DFT results

At the HSE06 level, W in an interstitial position in Al8As7Sb in F-43m, no. 216 (chemically ordered alloy) shows a distance from the W atom to its nearest neighbour, Al (charge +2) of 2.63 Å, a distance from the W atom to its nearest neighbour, Al (charge +1) of 2.57 Å and a distance from the W atom to its nearest neighbour, Al (charge 0) of 2.57 Å.